Computed values

ordered Sc2Se1.5Te1.5 in P2/m, #10 | SevenNet-l3i5 (machine-learned potential) (remark: doubtful: it includes the strain energy of another functional's geometry) | E_form -1.41 eV atom⁻¹
SnGeS2Se2 in P3m1, #156 | rVV10 | E_form -0.26 eV atom⁻¹